Formula  Symmetry  Case  Method  Remark  Result
SrHgTi2O6  No. 146  -  HSE06 hybrid DFT  -  calculated electronic band gap 3.03 eV
L12 MgAg3  No. 221  -  DFT (PBEsol)  -  intrinsic resistivity at 300 K 3.0 μΩ-cm
CuZn2GaTe4  P-42m  -  HSE06 hybrid DFT  -  heat of formation -0.52 eV/atom
InTiO3I  R-3  -  r2SCAN meta-GGA  -  volume 23.7 Å³/atom
Y2Ti2Si2H  I4/mmm  -  r²SCAN+rVV10  -  magnetization M 0.29 μ_B/atom
MgAl2As2Se4  No. 164  -  optB86b-vdW  -  heat of formation -0.73 eV/atom
PbCd2I3Cl3  No. 146  -  r²SCAN+rVV10  -  ρ 4.87 g/cm³; energy relative to the most stable decomposition products 129 meV atom⁻¹; cohesion energy 2.51 eV/atom
Na3Sm2Tl4  P-3m1  -  r2SCAN meta-GGA  4f moments left out  magnetization M 0.00 μ_B/atom
Li2Mg2In  R-3m  wavelength: 300, thickness: 10  DFT (PBEsol)  -  b* (yellowness/blueness) -3; chroma in the L*a*b* color space 5; solar absorptance of a flat surface 31 %; visible light transmittance of a film 10 nm thick 11 %; photon-energy span of the hyperbolic band 0.00 eV; reflectance difference between polarizations at 300 nm 9 points
LaPd2Be2C  No. 139  -  r2SCAN meta-GGA  -  volume 14.9 Å³/atom
ZrZnAl  No. 74  -  r2SCAN meta-GGA  -  volume 17.0 Å³/atom
Fe3Ni2B4  Immm  -  a learned potential, quasi-harmonic to first order, on a structure that the potential relaxed and DFT didn't  -  average linear thermal expansion coefficient at 300 K (machine-learning potential) 8.9 ×10⁻⁶ K⁻¹; mean linear thermal expansion coefficient from 300 to 1000 K predicted by a machine-learning potential 10.5 ×10⁻⁶ K⁻¹; mean Grüneisen constant at 300 K using a machine-learned force field 1.48; thermal pressure coefficient αK_T at 300 K (MLIP) 5.31 MPa/K; axial thermal expansivity along a at T = 300 K using a machine-learned force field 7.3 ×10⁻⁶ K⁻¹; MLIP-predicted axial thermal expansion coefficient αb at 300 K 7.3 ×10⁻⁶ K⁻¹